First-principles data

r2SCAN+rVV10 run on a shorted capacitor of tetragonal (P4mm) BaTiO3 (001) between SrO-ended SrRuO3(001) electrodes, 17 cation planes thick, ending in TiO2, at -0.6% biaxial strain, cubic perovskite SrRuO3 strained to fit the film, abrupt single-domain model, at the interface that the polarization points toward (remark: not checked against measurements) finished: areal density of Ti(film)–Sr(electrode) contacts = 25.7 per nm², d_min(Ti_film–Sr_electrode) = 3.39 Å, average contact length d_avg from titanium in the film to strontium in the electrode = 3.39 Å, areal density of Ba(film)–Sr(electrode) contacts = 6.4 per nm², d_min(Ba_film–Sr_electrode) = 3.99 Å, average contact length d_avg from barium in the film to strontium in the electrode = 3.99 Å